Calculated properties

DFT-r2SCAN predicts that V_O + 2 H near the amorphous SiO<sub>2</sub>/amorphous InGaZnO<sub>4</sub> interface, model 2 (z = 0.5 Å into amorphous InGaZnO<sub>4</sub>, with z = 0 at interface 1) (remark: one site in one model; includes a wider rearrangement of the stack; a lower structure may be missing; not checked against measurements) has a binding energy (positive if bound) relative to 2 separate atoms of interstitial H 5.0 Å into the amorphous SiO2 (Fermi level at the CBM of amorphous InGaZnO4) of 1.83 eV.